DFT results

Compound, Case, Method, Remark, Result
"hydroxylated monoclinic HfO2(-111), with 2.3 terminal OH and 2.3 bridging OH per nm²", "Hf atom (in C3H9HfO3; bonded to 3 O, and to 2 O of the surface) of the adsorbed product of the step O-H* + Hf(OMe)4 → O-Hf(OMe)3* + MeOH, coverage 0.76 per nm²", HSE06 ΔSCF on r2SCAN+rVV10 geometries, "its lab check passed, but had no case like this; the product may have lower forms; less sure for a transition metal in a compound", Hf 4f7/2 chemical shift referenced to the substrate's own Hf 4f7/2 line 0.02 eV
hydroxyl-terminated hexagonal La2O3(0001) with a surface OH density of 10.0 nm⁻², "Hf atom (in C4H12HfN2; bonded to 2 N, and to 3 O of the surface) of the adsorbed product of the step O-H* + O-Hf(NMe2)3* → (O)2Hf(NMe2)2* + HNMe2 (earlier: Hf(NMe2)4 binds at O-H and loses NMe2 as HNMe2), adsorbate coverage of 0.83 per nm²", r2SCAN ΔSCF on r2SCAN+rVV10 geometries, "not checked against measurements; one of several forms of this termination; the surface is metastable, as it has a lower form; the product may have lower forms; a little less sure, as it converged slowly; less sure for a transition metal in a compound", ΔBE(Hf 4f7/2) vs. Hf bound to 4 N in Hf(NMe2)4(g) -1.72 eV; final-state (screening) part of the Hf 4f7/2 shift (relative to Hf bonded to 4 N in gaseous Hf(NMe2)4) -0.72 eV
Cu(111) (clean surface), "Hf atom (bonded to 4 O, and to 2 Cu of the surface) of intact adsorbed Hf(OMe)4, adsorbate coverage of 1.14 per nm²", r2SCAN ΔSCF on r2SCAN+rVV10 geometries, not checked against measurements; less sure for a transition metal in a compound, "core-level Hf 4f7/2 binding-energy shift (relative to Hf bonded to 4 O in gaseous Hf(OMe)4, after adding the adsorbate-free surface's work function) -0.84 eV; initial-state part of the Hf 4f7/2 shift (relative to Hf bonded to 4 O in gaseous Hf(OMe)4, after adding the adsorbate-free surface's work function) 1.47 eV; final-state (screening) part of the Hf 4f7/2 shift (relative to Hf bonded to 4 O in gaseous Hf(OMe)4, after adding the adsorbate-free surface's work function) -2.31 eV"
amorphous Si3N4 surface with 4.3 NH2 and 4.3 NH groups per nm², "Hf atom (in HfI3; bonded to 3 I, and to 3 N of the surface) of reacted HfI4 (split into HfI3 (on N) and I (on Si)), adsorbate coverage of 0.86 per nm²", r2SCAN ΔSCF on r2SCAN+rVV10 geometries, "not checked against measurements; one small patch, and a learned potential made the glass; the surface is metastable, as it has a lower form; other products may be lower; less sure for a transition metal in a compound", Hf 4f7/2 binding energy shift relative to Hf bonded to 4 I in gas-phase HfI4 -2.99 eV; initial-state contribution to the Hf 4f7/2 core-level shift relative to Hf bonded to 4 I in gas-phase HfI4 -2.06 eV; final-state relaxation contribution to the Hf 4f7/2 chemical shift from hafnium bonded to 4 iodine atoms in the free HfI4 molecule -0.93 eV
am-SiO2 with a surface OH concentration of 4.1 per nm², "Hf atom (in a molecule with no bond to the surface; bonded to O and 11 C) of intact adsorbed Hf(MeCp)2Me(OMe), adsorbate coverage of 0.69 per nm²", HSE06 ΔSCF on r2SCAN+rVV10 geometries, "not checked against measurements; one small patch, and a learned potential made the glass; the surface is metastable, as it has a lower form; less sure for a transition metal in a compound", core-level Hf 4f7/2 binding-energy shift (relative to Hf bonded to O and 11 C in gaseous Hf(MeCp)2Me(OMe)) 0.47 eV
Ru(0001) slab with H adatoms in threefold fcc sites at full monolayer coverage, "Hf atom (bonded to 4 N, and to 2 Ru of the surface) of intact adsorbed Hf(NMe2)4, adsorbate coverage of 0.99 per nm²", r2SCAN ΔSCF on r2SCAN+rVV10 geometries, "not checked against measurements; partly dissociated, with a bond stretched by over 18%; a bond of the surface opens; less sure for a transition metal in a compound", "core-level Hf 4f7/2 binding-energy shift (relative to Hf bonded to 4 N in gaseous Hf(NMe2)4, after adding the adsorbate-free surface's work function) 0.26 eV; initial-state part of the Hf 4f7/2 shift (relative to Hf bonded to 4 N in gaseous Hf(NMe2)4, after adding the adsorbate-free surface's work function) 2.31 eV; final-state (screening) part of the Hf 4f7/2 shift (relative to Hf bonded to 4 N in gaseous Hf(NMe2)4, after adding the adsorbate-free surface's work function) -2.05 eV"
hydroxylated α-Al2O3(0001) (15.3 bridging OH/nm²), "Hf atom (in H2HfO2; bonded to 2 O, and to 3 O of the surface) of the adsorbed product of the step O-H* + O-Hf(OH)3* → (O)2Hf(OH)2* + H2O (earlier: HfCl4 binds at O-H and loses Cl as HCl, then H2O replaces the grafted group's Cl with OH, releasing HCl (three times)), adsorbate coverage of 0.73 per nm²", HSE06 ΔSCF on r2SCAN+rVV10 geometries, not checked against measurements; the product may have lower forms; less sure for a transition metal in a compound, Hf 4f7/2 binding energy shift relative to Hf bonded to 4 Cl in gas-phase HfCl4 -4.13 eV
"Ir(111), with a quarter layer of O in fcc hollows (2×2)", "Hf atom (bonded to 3 N and 5 C, and to O of the surface) of intact adsorbed HfCp(NMe2)3, coverage 0.98 per nm²", r2SCAN ΔSCF on r2SCAN+rVV10 geometries, not checked against measurements; less sure for a transition metal in a compound, "core-level Hf 4f7/2 binding-energy shift (relative to Hf bonded to 3 N and 5 C in gaseous HfCp(NMe2)3, after adding the adsorbate-free surface's work function) 0.80 eV; initial-state part of the Hf 4f7/2 shift (relative to Hf bonded to 3 N and 5 C in gaseous HfCp(NMe2)3, after adding the adsorbate-free surface's work function) 2.60 eV; final-state (screening) part of the Hf 4f7/2 shift (relative to Hf bonded to 3 N and 5 C in gaseous HfCp(NMe2)3, after adding the adsorbate-free surface's work function) -1.80 eV"
Mo(110) (clean surface), "Hf atom (in C6H18HfN3; bonded to 3 N, and to 2 Mo of the surface) of the adsorbed product of the step Hf(NMe2)4 → Hf(NMe2)3* + NMe2*, adsorbate coverage of 0.89 per nm²", RPBE ΔSCF on r2SCAN+rVV10 geometries, not checked against measurements; the product may have lower forms; less sure for a transition metal in a compound, "core-level Hf 4f7/2 binding-energy shift (relative to Hf bonded to 4 N in gaseous Hf(NMe2)4, after adding the adsorbate-free surface's work function) -0.70 eV"
"hydroxylated rutile SnO2(110), with 4.7 terminal OH and 4.7 bridging OH per nm²", "Hf atom (in Cl3Hf; bonded to 3 Cl, and to 2 O of the surface) of the adsorbed product of the step O-H* + HfCl4 → O-HfCl3* + HCl, adsorbate coverage of 0.78 per nm²", r2SCAN ΔSCF on r2SCAN+rVV10 geometries, not checked against measurements; the product may have lower forms; less sure for a transition metal in a compound, Hf 4f7/2 binding energy shift relative to Hf bonded to 4 Cl in gas-phase HfCl4 -2.28 eV; initial-state contribution to the Hf 4f7/2 core-level shift relative to Hf bonded to 4 Cl in gas-phase HfCl4 -1.31 eV; final-state relaxation contribution to the Hf 4f7/2 chemical shift from hafnium bonded to 4 chlorine atoms in the free HfCl4 molecule -0.97 eV
hydroxylated monoclinic ZrO2 (-111) facet with 4.5 μ-OH groups per nm², "Hf atom (in C11H24HfN3; bonded to 3 N and 5 C, and to O of the surface) of reacted HfCp(NMe2)3 (turned into C11H24HfN3 (with H from the slab, on O)), adsorbate coverage of 0.75 per nm²", HSE06 ΔSCF on r2SCAN+rVV10 geometries, not checked against measurements; other products may be lower; less sure for a transition metal in a compound, Hf 4f7/2 core-electron binding energy shift (ΔCEBE) from Hf attached to 3 N and 5 C in gaseous (C5H5)Hf[N(CH3)2]3 0.09 eV
"bare Ge(100), with buckled dimers (p(2×2))", "Hf atom (in C9H24HfN3; bonded to 3 N, and to 2 Ge of the surface) of the adsorbed product of the step Hf(NEtMe)4 → Hf(NEtMe)3* + NEtMe*, coverage 0.78 per nm²", PBEsol ΔSCF on r2SCAN+rVV10 geometries, "not checked against measurements; the product may have lower forms; less sure, as electrons probably drifted into a level that the hole pulls down; less sure for a transition metal in a compound", ΔEB(Hf 4f7/2) relative to Hf with 4 N nearest neighbors in gas-phase Hf(NEtMe)4 0.49 eV